* köttigite (Zn3(AsO4)2·8H2O): r²SCAN + SOC valence spin splitting 0.00 meV, valence spin splitting coefficient α 0.00 eV Å, conduction spin splitting 0.00 meV, conduction spin splitting coefficient α 0.00 eV Å